According to r2SCAN+rVV10, the (10-1) surface of BiSbCl8 (P-1) has an E_surf of 0.1 J/m^2. According to DFT-r2SCAN, a (105)-oriented TaNb2 surface (No. 139) has an E_surf of 2.4 J/m^2. According to DFT-r2SCAN, a (010)-oriented CsPN2 surface (No. 15) has an E_surf of 0.2 J/m^2. At the r2SCAN+rVV10 level, the (001) surface of HgSnAs2 (I-42d) shows an E_surf of 0.7 J/m^2. According to r2SCAN+rVV10, a (0001)-oriented zirconium difluoride surface (No. 194) has an E_surf of 0.2 J/m^2. According to DFT-r2SCAN, the (001) surface of Mn3Al5 (I4/mmm) has an E_surf of 1.6 J/m^2. At the DFT-r2SCAN level, a (10-2)-oriented LiLa3HfTiO9 surface (No. 1) shows an E_surf of 1.3 J/m^2. According to DFT-r2SCAN, a (111)-oriented antifluorite sodium oxide surface has an E_surf of 0.4 J/m^2. According to r2SCAN+rVV10, a (112)-oriented Al2BiP surface (No. 122) has an E_surf of 0.9 J/m^2. According to DFT-r2SCAN, a (101)-oriented oP10-chromium tetraboride surface (ISPIN = 1) has an E_surf of 2.5 J/m^2. At the DFT-r2SCAN level, a (2-1-12)-oriented KNdAg6Sc3NbO12 surface (No. 149) shows an E_surf of 0.8 J/m^2. At the r2SCAN+U level, a (110)-oriented Mn3PdF8 surface (No. 3) shows an E_surf of 0.6 J/m^2. At the DFT-r2SCAN level, the (001) surface of Ti5Co5Sn2C3 (I4/mmm) shows an E_surf of 2.2 J/m^2. According to r2SCAN+rVV10, a (103)-oriented Cu3BeTe4 surface (No. 121) has an E_surf of 0.6 J/m^2. At the DFT-r2SCAN level, a (10-11)-oriented WC-type vanadium nitride surface shows an E_surf of 3.3 J/m^2. At the r2SCAN+rVV10 level, the (11-2) surface of BiGaCl6 (Cm) shows an E_surf of 0.2 J/m^2. According to DFT-r2SCAN, a (0001)-oriented MgB3N3Se surface (No. 2) has an E_surf of 0.0 J/m^2. According to DFT-r2SCAN, a (121)-oriented Na2CoAlO4 surface (No. 13) (ISPIN = 1) has an E_surf of 1.0 J/m^2. According to DFT-r2SCAN, a (101)-oriented FeNi3Ge4 surface (No. 6) has an E_surf of 1.5 J/m^2. According to r2SCAN+U, the (100) surface of MnO2 (Pbcn) has an E_surf of 1.5 J/m^2. At the DFT-r2SCAN level, the (11-21) surface of LaPtIn (P-62m) (another cut) shows an E_surf of 1.1 J/m^2. According to DFT-r2SCAN, the (0001) surface of MnRu2Al3 (P-3m1) has an E_surf of 2.1 J/m^2. At the r2SCAN+rVV10 level, the (01-13) surface of PoTeSe (P3m1) shows an E_surf of 0.4 J/m^2. At the DFT-r2SCAN level, a (210)-oriented WNiBe surface (No. 62) (ISPIN = 1) shows an E_surf of 3.2 J/m^2.